First-principles data

PBE0-D3(BJ) on r2SCAN+rVV10 geometries run on Si2N2O (amorphous), reaction Si-O + HBr → Si-Br + H-O of one molecule with one Si-O bond, one typical bond, r = 1.64 Å, θ(Si–O–Si) = 126°, nearest neighbors of attacked Si: 1 O and 3 N, of leaving O: 2 Si (remark: barely checked against measurements; a learned potential made the glass; probably about 0.2 eV too low, to judge by coupled cluster on molecules; the highest of 2 saddles) finished: transition-state energy (relative to the free gas and the empty glass) = 2.98 eV, activation barrier (from the molecule's lowest state beside the bond) = 2.85 eV